With finite-field PBEsol, we obtain for those unreacted Si-H bonds that were held in place (4 per cell) around the step O-H* + SiMe3(NMe2) → O-SiMe3* + HNMe2 on Si(100)-(2×1):H,OH (one of each per dimer, OH at the same end of every dimer in a row) (in-plane cell area of 1.2 nm²) (remark: not checked against measurements; each bond is taken as a local mode) a total integrated IR intensity of their stretching bands before the step (out-of-plane polarization) of 57 km/mol.